First-principles data

Crystal; Space group; Case; Method; Remark; Result; measured
trigonal Zn₃Pb₂MgTe₆; P3m1; -; HSE06 hybrid DFT; -; "ρ 5.545 g/cm3; mean nearest-neighbor separation 2.759 Å; unit-cell parameter a 4.434 Å; c lattice constant 24.63 Å; ⟨d⟩ from the Pb site to its 4 NNs 3.147 Å"; -
V5C6; Cmmm; -; SOGGA; doubtful: it includes the strain energy of another functional's geometry; ΔEf 0.13 eV per atom; -
orthorhombic Ni₂Co₃Mn₃; Immm; -; HSE06 hybrid DFT; -; "density of states N(E) averaged over approximately EF ± 0.2 eV 0.206 states/eV per atom; spin polarization ratio near the Fermi energy -0.48 %; largest local magnetic moment (spin contribution) 3.671 Bohr magnetons"; -
cubic Ne; Im3̄m; (001)-plane biaxial strain: +3%; GLLB-SC; -; calculated lowest direct bandgap 21.61 eV; unstrained Ne (solid, Fm-3m): band gap = 21.4 eV (single crystal)